DFT results

formula	symmetry	theory	net moment [μB per atom]
In4Ge3Se5I2	P3m1	r2SCAN+rVV10	0.00
Ni<sub>2</sub>LuCaGe<sub>4</sub>	Amm2	r2SCAN	0.00